DFT results

orthorhombic WZrN in Imma, keeping the TiWN lattice
functional: optB88-vdW
density of states within about 0.2 eV of the Fermi energy: 0.375 states/eV per atom

InGa3P2Sb2 in P3m1, -1.5% biaxial strain in the (0001) plane
functional: r²SCAN+SOC
density of states within about 0.2 eV of the Fermi energy: 0.019 states/eV per atom
strain energy E<sub>s</sub>: 5.395 meV per atom
average in-plane stress (σ<sub>xx</sub> + σ<sub>yy</sub>)/2 (tensile > 0): -2.284 GPa

cubic Ba<sub>4</sub>PoTe<sub>3</sub> in Pm-3m, (001) biaxial strain, ε = +2.4%
functional: HSE06 hybrid DFT
theoretical minimum direct energy gap: 2.292 eV

orthorhombic Ag<sub>2</sub>AsS<sub>3</sub> in Imm2, -4.5% (100) biaxial strain, out-of-plane dimension fixed
functional: TM
remark: doubtful: it relaxed to a cell whose proportions differ from the given one's by over 8%
density of states within about 0.2 eV of the Fermi energy: 0.552 states/eV per atom
strain energy E<sub>s</sub>: 31.04 meV per atom
average in-plane stress (σ<sub>xx</sub> + σ<sub>yy</sub>)/2 (tensile > 0): -5.516 GPa